| formula | symmetry | system | method | volume per atom [A^3/atom] |
|---|---|---|---|---|
| RbKNb2O6 | Amm2 | 1 + 1 superlattice | HSE06 | 13.3 |